First-principles data

LiMg2Al9Sb8Te4 (I222) was studied in derived from HSE06, and from the study of doping limits (r2SCAN+rVV10, against HSE06's band edges), where its span between the two doping limits equals 0.34 eV.
MgGa2GeP4 (I-4) was studied in derived from HSE06, and from the study of doping limits (r2SCAN, against HSE06's band edges), where its span between the two doping limits equals 0.19 eV.
Within derived from HSE06, and from the study of doping limits (r2SCAN, against HSE06's band edges), CaMgAl2Sn2N6 (Cm) is found to have a span between the two doping limits of 0.71 eV.
K2SbH (I4mm) was studied in derived from HSE06, and from the study of doping limits (r2SCAN+rVV10, against HSE06's band edges), where its span between the two doping limits equals 0.94 eV.
Within derived from HSE06, and from the study of doping limits (r2SCAN+rVV10, against HSE06's band edges), MgGa2Te4 (I-4) is found to have a span between the two doping limits of 0.81 eV.